Computed values

Within HSEsol, Ca2O3Ta (C2/m) (remark: doubtful: a missing or small moment may come from starting with too little spin, or none) is found to have a computed energy gap of 0.00 eV.

Within r2SCAN meta-GGA, FeNbO6Pb2 (P4/mmm) (remark: without LO-TO splitting) is found to have a maximum zone-center phonon frequency (no LO-TO splitting) of 682 1/cm.

AlIn5P6 (P-4m2) was studied in HSE06 hybrid DFT, where its computed energy gap equals 1.72 eV.

Within DFT (PBEsol), Mg6ZrSn (Amm2) is found to have an average volume per atom of 21.9 Å³/atom.

Within HSE06+D3(BJ), SnBr2I2 (C2/c) is found to have a ΔH_f of -0.88 eV atom⁻¹.

MgAg2SiSe4 (Pmn21) was studied in r2SCAN meta-GGA, where its ΔH_f equals -0.62 eV atom⁻¹.

Mg4Mn4SiGe3 (I4mm) was studied in DFT (PBEsol), where its mixing energy relative to MgMnSi and MgMnGe in the P4/nmm structure equals 1.243 meV per atom, its Poisson's ratio (Voigt–Reuss–Hill average) equals 0.257, its polycrystalline P-wave velocity equals 5.771 km/s, its transverse sound velocity v_t of the polycrystalline aggregate equals 3.299 km/s and its Debye temperature derived from elastic moduli equals 436.8 K.

Within r2SCAN+D3(BJ)-ATM, TiIrCu (Cmcm) is found to have a ΔH_f of -0.53 eV atom⁻¹.

Within r2SCAN meta-GGA, NaO3Ru (P2_1/m) is found to have an average Na-site bond length (4 nearest neighbors) of 2.412 Å.

Within HSE06 hybrid DFT, AlCaGaSe4 (Cmcm) is found to have a conduction-band effective mass of 0.22 m0.

Within r2SCAN meta-GGA, YPt2Si2 (I4/mmm) is found to have a ΔH_f of -1.10 eV atom⁻¹.

GeMoN4Na2 (I-4) was studied in DFT (PBEsol), where its conduction-band effective mass equals 0.68 m0.